{"formula": "BaSrZr2O6", "sg": "Pmm2", "xc": "r2SCAN meta-GGA", "mean electron mass [electron masses]": 0.52}
{"formula": "Mg5Hg3S4Se4", "sg": "R3m", "case": "+3% biaxial strain in the (0001) plane", "xc": "PET-OMAD-S (machine-learned potential)", "volume [Å³ per atom]": 26.1}
{"formula": "Na2HPO4", "sg": "P2_1", "xc": "PET-OMat-S (machine-learned potential)", "volume [Å³ per atom]": 11.9}
{"formula": "In4PSb3", "sg": "Pmm2", "xc": "DFT (PBEsol)", "volume [Å³ per atom]": 32.1}
{"formula": "Ti2SnMoS8", "sg": "C2/m", "xc": "DFT (PBE)", "density of states within about 0.4 eV of the Fermi level [states/eV per atom]": 0.408}
{"formula": "LuNbSe4", "case": "sheet, -0.75% uniaxial strain in its plane, at right angles to a shortest lattice vector", "xc": "DFT (PBE)", "transverse strain in the plane [%]": 0.151}
{"formula": "Mo2SSe3", "case": "2D sheet, +0.75% biaxial strain in its plane", "xc": "GFN1-xTB (tight binding)", "lowest optical phonon at the zone centre (negative if imaginary) [cm⁻¹]": 90.80}
{"formula": "MoReS4", "sg": "P-3m1", "xc": "PBE+D3(BJ)", "energy of formation [eV per atom]": -0.71}
{"formula": "Ta3WC2N2", "sg": "Cm", "case": "-2.4% biaxial strain in the (100) plane", "xc": "DFT (PBEsol)", "volume [Å³ per atom]": 10.2}
{"formula": "CdZn3SO3", "sg": "Pm", "case": "-0.75% biaxial strain in the (001) plane", "xc": "PBE+D4", "computed smallest direct gap [eV]": 0.300}
{"formula": "AgAsCl4", "sg": "P-1", "case": "on the lattice of AgSbCl4", "xc": "vdW-DF-C09", "density of states within about 0.2 eV of the Fermi level [states/eV per atom]": 0.771}
{"formula": "NaBiS2", "sg": "Cccm", "xc": "MACE-MPA-0 (machine-learned potential)", "bulk modulus [GPa]": 42}
{"formula": "VWC2", "sg": "Pmm2", "case": "-3% biaxial strain in the (001) plane", "xc": "DFT (PBEsol)", "volume [Å³ per atom]": 9.3}
{"formula": "AlN", "sg": "Fm-3m", "expt.": "a = 4.04 Å (rocksalt); AlN (wurtzite, P63mc): density = 3.25 g/cm³ (300 K)", "xc": "DFT (PBE)", "lattice constant a [Å]": 4.069, "density [g/cm³]": 4.041, "mean distance to the nearest neighbour [Å]": 2.035, "shortest distance from N to its first shell of neighbours [Å]": 2.035, "longest distance from N to its first shell of neighbours [Å]": 2.035}
{"formula": "Sn2ZrTiO6", "sg": "Pmm2", "case": "+1% uniaxial strain along [001]", "xc": "DFT (PBE)", "energy relative to the unstrained cell [meV/atom]": 0.134, "uniaxial stress, positive in tension [GPa]": 0.224}
{"formula": "CoNi2RhAl4", "sg": "Pmmm", "xc": "SevenNet-l3i5 (machine-learned potential)", "lowest optical phonon at the zone centre (negative if imaginary) [cm⁻¹]": 97.25}